Q: What does LDA give for PbSn4SeTe4 (No. 107)?
A: The volume is 30.0 Å³/atom.

Task: estimate the r²SCAN+SOC result for Rh2Cu3 intermetallic (No. 166) (ε_biax = +0.5% in the (0001) plane).
Answer: volume 12.6 Å³/atom

Task: estimate the PBEsol result for the barium copper phosphide BaCuP (No. 194).
Answer: volume 22.4 Å³/atom

Q: What does HSE06+D3(BJ) give for TePBr (No. 156)?
A: The volume is 24.8 Å³/atom.